First-principles data

Si–Ge bond cleavage in SiH(GeH₃)₂-GeH₃ (a cluster model of SiGe) by HF₂⁻ in aqueous solution, explicit solvation by 3 further H2O, 1 mol dm⁻³ etchant, by an associative mechanism / r2SCAN-D4/SMD//B3LYP-D4 (remark: this method missed its lab check) / ΔG‡ of TS4 measured from the separated reactants at 25 °C (step with 2 H transfers) 86.4 kJ/mol / Gibbs free energy of the product complex relative to the separated reactants at 25 °C -21.9 kJ/mol
aqueous half-reaction [VF3(H2O)3] + e⁻ ⇌ [VF3(H2O)3]⁻ / PBE0-D3(BJ)/SMD//B3LYP-D4 with no outer waters and a literature proton hydration energy (remark: the same calculation in ωB97M-V/SMD missed its lab check; the method's mean absolute error on like measurements is 0.38 V) / standard redox potential (vs. SHE) -1.55 V
HfSiO4 in I41/amd, vacancy of O next to a vacancy of Si, charge -3, spin 1/2, about Cs symmetry, nucleus: Si with 4 O at 1.63 Å, 2.93 Å from the atom with the most spin / DD-PBE0 on HSE06 geometries (remark: the isotropic part lacks core polarization) / ²⁹Si isotropic hyperfine coupling constant -47.4 MHz / ²⁹Si anisotropic hyperfine parameter b (with A∥ = a + 2b) -0.88 MHz
the aqueous equilibrium [Zn(C6H4O2)(H2O)4] ⇌ [Zn(C6H4O2)(OH)(H2O)]⁻ + 2 H2O + H⁺, ligand, in any protonation state: catecholate / ωB97M-V/SMD//B3LYP-D4 with 12 explicit outer waters plus a DLPNO-CCSD(T) correction found without them (remark: the same calculation in ωB97M-V/SMD missed its lab check; the method's mean absolute error on like measurements is 1.9 log units) / acid dissociation constant (pKa) at 25 °C 7.2
gaseous AlH2, name: aluminium dihydride / ωB97X-D3(BJ) / distance between the central Al atom and a coordinating H atom 1.599 Å / angle subtended at Al by two H atoms 118 °
single gas-phase pair of neutral P and Se atoms, lowest state found, referenced to the free atoms / scalar-relativistic ωB97M-V (remark: not checked against measurements) / interaction energy at a separation of 1.8 Å -2.825 eV / interaction energy at a separation of 2 Å -3.787 eV
H interstitial in low-density amorphous InGaZnO₄ (4.75 g/cm³) / HSE06 (relaxed in HSE06) (remark: a learned potential made the glass; not checked against measurements; in r2SCAN it would probably ionise first at some sites) / σ of the lowest single-hop E_m over sites (H transfer from metal to metal, charge -1) 0.34 eV
Zr(NEtMe)4 adsorbed on TiN(111), with a full layer of NH in the places of the next N, not dissociated, surface concentration 0.68E14 cm-2 / vdW-DF2 (remark: not checked against measurements; an idealized termination) / adsorption energy (negative if bound) -0.87 eV
H-transfer step from adsorbed CH₃C(O)NCH to the Rh(111) surface, CH₃C(O)NCH* → CH₃C(O)NC* + H* / optB88-vdW//rev-vdW-DF2 (remark: not checked against measurements) / reaction energy for separately adsorbed reactants and products -0.32 eV
gas-phase reaction BH2(NCO) → BH2 + NCO / ωB97M(2)//PBE0-D3(BJ) (remark: not checked against measurements) / bond-breaking enthalpy at 298 K 578.5 kJ/mol
Si, Va_Si–Sn_Si complex, overall spin moment 2 μB when the defect charge is 0, 1 μB when it is -1 / r2SCAN (remark: it has rearranged away from the named sites; the spin is unsure; such energies were too low in their lab check) / vertical emission energy for radiative capture of an electron by the defect in charge state 0 0.26 eV / vertical optical transition energy for electron ionization at q = -1 0.32 eV / vertical transition energy for radiative hole capture, initial charge state -1 0.45 eV / vertical optical ionization energy, hole to the valence band, initial charge state 0 0.51 eV
beta-Si₃N₄ in P6₃/m, Siᵢ defect, charge +1, S6 symmetry, atom: the defect's Si, with 6 N and 6 Si as neighbours / HSE06 at r2SCAN's lattice / Einstein wavenumber ν̃_E in the stiffest direction with the remaining atoms held fixed 217 cm⁻¹
α-quartz SiO₂, Cuᵢ defect, charge-state-specific ground-state geometry / HSE06 (remark: a doubtful state; not checked against measurements) / P_min (q = -1, E_F at VBM), lowest principal value of the elastic dipole tensor P_ij (P > 0 for expansion) -1.0 eV / middle principal elastic dipole moment at charge -1, Fermi level at VBM (sign convention: positive expands the crystal) 9.7 eV / maximum eigenvalue of the elastic dipole tensor P_ij for q = -1 and E_F = E_VBM (positive = expansive) 14.3 eV
clean (110) surface of NiAl, surface Al atom (bonded to 6 Ni and 4 Al, and to Ni of the adsorbate; level with the adsorbate-free surface's top heavy atom) beside reacted Ni(CO)4 (split into C3NiO3 (on Al and Ni) and CO (on Ni)), θ = 1.08 nm⁻² / r2SCAN ΔSCF on r2SCAN+rVV10 geometries (remark: its lab check passed, but had no case like this; other products may be lower) / XPS chemical shift of Al 2p3/2 from the substrate component -0.01 eV / Al 2p3/2 XPS shift due to initial-state effects, measured from the substrate's own peak 0.26 eV / core-hole screening contribution to the Al 2p3/2 BE shift relative to the substrate signal -0.27 eV
Al adatom on Al/Ti-terminated D022 Al3Ti(112), ideal truncation of the bulk crystal / RPBE (remark: not checked against measurements; uses lower magnetic states in which it wasn't relaxed; this ideal face wouldn't be stable in equilibrium) / E_form^eff (T = 300 °C, vs. bulk crystal at exact stoichiometry) 0.48 eV
decomposition of adsorbed Zn(C₂H₅)(hfac) to adsorbed Zn(C₂H₅) and adsorbed hfac on Cu(111), hfac: hexafluoroacetylacetonate / r2SCAN+rVV10//rev-vdW-DF2 (remark: the same calculation in rev-vdW-DF2 missed its lab check) / E_a from the adsorbed reactant 0.25 eV / energy of the activated complex relative to the reactant in the gas phase -1.35 eV